Simulation summary

At the PBEsol level, Ir self-diffusion along the Σ5 (001) twist grain boundary in fcc Ir (remark: the same calculation in r2SCAN missed its lab check) shows a VFE of Ir of 1.38 eV.